{"formula": "Al2AsIn2Sb3", "sg": "Pmm2, No. 25", "case": "on the lattice of In2Ga2AsSb3", "xc": "GW (G₀W₀@PBEsol)", "computed E_g^dir [eV]": 0.840}
{"formula": "AlAu2Mg", "sg": "P63/mmc, No. 194", "xc": "PET-OMat-S (machine-learned potential)", "ΔE_f [eV atom⁻¹]": -0.52}